crystal; symmetry; case; theory; remark; result
MoNi2; Fd-3m; -; r2SCAN; doubtful; "λe-ph 0.185; electron mean free path λ (300 K) 3.557 nm"
Cu2CaGeSe4; I-42m; -; PET-MAD-S 1.6 (machine-learned potential); -; average volume per atom 23.9 Å3/atom
Ga2AlP3; I-4m2; at 6 GPa; HSE06; -; calculated band-gap energy 2.17 eV
MoTaW2; No. 44; -; HSEsol; -; calculated band-gap energy 0.00 eV
Au5Sc; No. 189; -; PET-OMat-S (machine-learned potential); -; lowest ω_opt(Γ) (< 0 if imaginary) 36.87 cm^-1
Ga3NPAs; P3m1; at 10 GPa; PBEsol; -; "mean density of states in a window of roughly ±0.2 eV centred on EF 0.082 states/eV per atom; Drude ħω_p (rms average over x, y and z) 1.695 eV; basal-plane Drude plasma energy ħω_p 1.883 eV; ρ0λ averaged over transport directions 85.63 10⁻¹⁶ Ω m²; ρλ perpendicular to the c-axis 70.94 10⁻¹⁶ Ω m²"
Cu4Si; No. 229; -; AM05; -; average volume per atom 14.7 Å3/atom
CdO6STi; No. 149; -; PBEsol; -; B0 142 GPa
ordered Mg0.25Zn0.75Se; No. 115; -; PBEsol0; -; calculated minimum direct band gap 3.139 eV
ordered BaRhSi1.5Ge1.5; No. 5; -1.5% uniaxial strain along [001]; HSE06; -; calculated band-gap energy 0.00 eV
CuLiNaPS4; No. 82; +1.6% biaxial strain in the (001) plane; MGGAC; -; calculated minimum direct band gap 2.363 eV
ordered Cd0.75Mg0.25S0.75Se0.25; No. 156; -; PBEsol; -; average volume per atom 25.0 Å3/atom
AlReSn; No. 129; -; PET-OMAD-S (machine-learned potential); -; "second-order elastic constant C44 123.3 GPa; Poisson's ratio (Voigt–Reuss–Hill average) 0.235; longitudinal acoustic velocity (polycrystalline average) 5.177 km/s; S-wave velocity of the polycrystalline material 3.046 km/s; Debye temperature from elastic constants 394.9 K"
SrAl; Cmcm; -; r2SCAN; -; "mean density of states in a window of roughly ±0.2 eV centred on EF 0.810 states/eV per atom; ⟨vF⟩ 3.492 10⁵ m/s; Drude ħω_p (rms average over x, y and z) 2.939 eV; ρ0λ averaged over transport directions 24.50 10⁻¹⁶ Ω m²"
CdKNaSe2; No. 119; -; PBEsol; -; formation enthalpy -0.88 eV atom⁻¹
Cd4HgSSe4; R3m; -0.8% biaxial strain in the (0001) plane; HSE06; -; lowest ω_opt(Γ) (< 0 if imaginary) 22.00 cm^-1
CNNb2Ta2; No. 156; -; PBEsol; -; room-temperature resistivity 19.1 μΩ-cm
Au3Cd; No. 221; -; r2SCAN; -; room-temperature resistivity 6.4 μΩ-cm
ordered Zn0.2Cd0.8S0.4Se0.6; No. 160; +2% biaxial strain in the (0001) plane, other dimensions held; PBEsol; without LO-TO splitting; highest-frequency Γ mode without LO–TO splitting 279 cm^-1
Bi3InO12Sb4; No. 1; -; r2SCAN; doubtful: the cell and its end members may not have kept one structure; mixing enthalpy with respect to Pna21 BiSbO3 and Pna21 InSbO3 14.96 meV atom⁻¹
V2ZrS5Te; P3m1; on the lattice of V2MoS5Te; SOGGA; -; "mean density of states in a window of roughly ±0.2 eV centred on EF 0.541 states/eV per atom; spin polarization near EF -29.09 %; largest single-site spin moment (m_max) 0.681 μ_B"
AgGaMg2O4; No. 121; +2.25% shear strain between [001] and [100]; DD-PBE0; -; calculated minimum direct band gap 3.828 eV
ordered In0.6Al0.4Sb0.4As0.6; No. 160; +2% uniaxial strain along [1-100]; r2SCAN; -; "unit-cell edge length a 4.389 Å; c lattice constant 52.97 Å; D_calc 4.952 g/cm³; average nearest-neighbor distance ⟨dNN⟩ 2.600 Å; minimum first-shell coordination distance d_min of Sb 2.660 Å; distance from antimony to the furthest atom in its first coordination sphere 2.836 Å"
ordered Mg0.5Zn0.5CN2; No. 166; 1 + 1 superlattice; r2SCAN; -; direction-averaged hole mass mh (harmonic mean) 1.278 m_e